Calculated properties

* TiV3O8 (space group C222): AM05 density of states within about 0.4 eV of the Fermi level 0.554 states/eV per atom, spin polarisation near the Fermi level 88.34 %, largest spin moment on one atom 1.009 μB
* TiPd5Sb (space group P4/mmm), Cd substituting for Sb, 1 in 4: GGA-PBEsol density of states within about 0.4 eV of the Fermi level 0.482 states/eV per atom
* Y$_{4}$ZnGa$_{3}$ (space group Pmm2, no. 25), Si substituting for Ga (site 3 of 3), 1 out of 12: r²SCAN density of states within about 0.4 eV of the Fermi level 0.797 states/eV per atom
* Sn2Ge9Si (space group Cm), Sb substituting for Sn (next to 4 Ge), 1 in 4: GGA-PBEsol (remark: doubtful: it relaxed to a cell whose proportions differ from the given one's by over 8%) density of states within about 0.4 eV of the Fermi level 0.198 states/eV per atom
* Ag2CdPbTe4 (space group Fmm2): DFT-LDA density of states within about 0.4 eV of the Fermi level 0.398 states/eV per atom
* Hf3Zr2Se6Te4 (space group P3m1), neutral Se-on-Te antisite (site 1 of 4), 45-atom cell: OFR2 density of states within about 0.4 eV of the Fermi level 0.214 states/eV per atom
* CrW5Pt2 (space group P-4m2): GGA-PBEsol density of states within about 0.4 eV of the Fermi level 0.955 states/eV per atom, spin polarisation near the Fermi level -5.49 %, largest spin moment on one atom 0.784 μB, energy of mixing from Cr3Pt and W3Pt in the Pm-3n structure 14.86 meV/atom
* NbRu$_{2}$Al (space group Fm$\bar{3}$m, no. 225), Ge substituting for Al, 1 out of 8: HSE density of states within about 0.4 eV of the Fermi level 0.193 states/eV per atom
* Y4N3 (space group Pm-3m), C substituting for N, 1 in 24: BLYP density of states within about 0.4 eV of the Fermi level 0.342 states/eV per atom
* HfTa$_{5}$C$_{6}$ (space group C2/m, no. 12): r2SCAN+SOC density of states within about 0.4 eV of the Fermi level 0.267 states/eV per atom
* HfTiV$_{3}$Mo$_{2}$ (space group C2/m, no. 12): r²SCAN density of states within about 0.4 eV of the Fermi level 1.273 states/eV per atom, energy of mixing from Ti2V3Mo2 and Hf2V3Mo2 in the R-3m structure 4.064 meV/atom
* VNbO$_{4}$ (space group I$\bar{4}$m2, no. 119), P substituting for O (next to 1 Nb and 2 V), 1 out of 20: r²SCAN (remark: doubtful: the average over energy may be far from the value at the Fermi level itself, and can even change the other way) density of states within about 0.4 eV of the Fermi level 0.205 states/eV per atom
* Ru$_{3}$PtPd$_{2}$Si$_{3}$ (space group Pm, no. 6), neutral Pt vacancy, 36-atom simulation cell: rev-vdW-DF2 density of states within about 0.4 eV of the Fermi level 0.712 states/eV per atom
* TaW$_{4}$Mo (space group P2$_{1}$/m, no. 11): GGA-PBEsol density of states within about 0.4 eV of the Fermi level 0.429 states/eV per atom, shear modulus (Hill average) 140.9 GPa, Young's modulus (Hill average) 364.9 GPa, Poisson's ratio (Hill average) 0.295, longitudinal speed of sound in a polycrystal 5.245 km/s, transverse speed of sound in a polycrystal 2.827 km/s
* Ca$_{5}$AuSi$_{2}$ (space group Fmmm, no. 69), Al substituting for Si, 1 out of 8: r²SCAN density of states within about 0.4 eV of the Fermi level 0.571 states/eV per atom
* HgSb$_{2}$ (space group P$\bar{3}$m1, no. 164), Bi substituting for Sb, with 5.56% bismuth: GGA-PBEsol density of states within about 0.4 eV of the Fermi level 0.402 states/eV per atom
* NbW$_{2}$Mo$_{2}$S$_{10}$ (space group Cm, no. 8): r2SCAN+D3(BJ) density of states within about 0.4 eV of the Fermi level 0.228 states/eV per atom
* Ti$_{2}$Mo$_{2}$SeTe$_{7}$ (space group P3m1, no. 156), P substituting for Te (site 2 of 7), 1 out of 21: r2SCAN+rVV10 density of states within about 0.4 eV of the Fermi level 0.319 states/eV per atom
* La2RhAl4Ge2 (space group C2/m): HSE density of states within about 0.4 eV of the Fermi level 0.328 states/eV per atom
* Ti5Co3 (space group P63/mcm), neutral Ti-on-Co antisite, 32-atom cell: r2SCAN+rVV10 density of states within about 0.4 eV of the Fermi level 1.013 states/eV per atom
* Ta$_{5}$As$_{2}$P$_{3}$ (space group P$\bar{6}$m2, no. 187): rVV10 density of states within about 0.4 eV of the Fermi level 0.183 states/eV per atom
* Co$_{2}$ZrSi$_{2}$ (space group I4/mmm, no. 139), Cu substituting for Si, 1 out of 10: r²SCAN density of states within about 0.4 eV of the Fermi level 0.521 states/eV per atom
* La$_{2}$Rh$_{4}$GaSn$_{3}$ (space group P$\bar{4}$m2, no. 115): HSE density of states within about 0.4 eV of the Fermi level 0.539 states/eV per atom
* TaPt$_{2}$Se$_{6}$ (space group P$\bar{3}$m1, no. 164), Nb substituting for Ta, 1 out of 4: rVV10 density of states within about 0.4 eV of the Fermi level 0.334 states/eV per atom